DFT results

Crystal & System & Method & Remark & Spin-up specific resistance [fΩ m²] & Spin-resolved specific resistance (spin down) [fΩ m²] \\
\hline
Co-decorated Σ3(111)/[1-10] coherent twin GB in fcc-Rh & replacing Rh, 5.33 solute atoms per nm² & r2SCAN + Landauer transport & this method missed its lab check on pure metals' clean boundaries; what a magnetic solute adds depends strongly on the functional; may not be converged & 0.730 & 0.531 \\